DFT results

[r²SCAN] (112)-oriented eta-Mn3N2 surface, outermost layer MnN, subsurface Mn: sphere-integrated magnetic moment of the topmost manganese atoms = 3.75 μB
[r²SCAN] (BaxSr1−x)2CuO3 (x = 0.9) [Immm], random substitutional alloy: cell volume per atom = 16.8 Å^3/atom
[HSE06] BN [F-43m], C on B's site next to S on N's site (remark: C_B–S_N(-2) can rearrange into a lower defect; C_B–S_N(-2) has rearranged away from the named sites; C_B–S_N can rearrange into a lower defect): spin magnetic moment in the -2 charge state = 0 μB
[r²SCAN with HSE06 band edges] monoclinic Ca2PtSnO6 [P2_1/c], O vacancy defect (VO), Wyckoff 4e, x = 0.14, y = 0.2, z = 0.45: luminescence band width at 300 K for capture of an electron by the defect with charge +1 = 0.50 eV